Q: What does r2SCAN meta-GGA give for Al<sub>2</sub>BAs<sub>3</sub> (P3m1) (+3% biaxial strain parallel to (0001))?
A: The unit-cell edge length a is 3.928 Å, the c is 9.363 Å, the volumetric mass density is 3.843 g cm⁻³, the nearest-neighbor distance averaged over all atoms is 2.299 Å, the shortest As–neighbor distance in the first coordination shell is 2.076 Å and the maximum first-shell As–neighbour separation r<sub>max</sub> is 2.460 Å.

Task: estimate the DFT (PBEsol) result for Ti<sub>2</sub>InGa intermetallic (P4/mmm).
Answer: intrinsic resistivity at 300 K 18.1 uOhm cm